DFT results

Formula & Method & Surface energy γ [J m-2] & Clearing threshold in Δμ [eV] & Distance in chemical potential to a phase boundary [eV] \\
\hline
bismuth in silicon (001) strained by −2% and exposed to antimony at Δμ = −0.32 eV & r2SCAN & 0.672 & -1.02 & 0.70 \\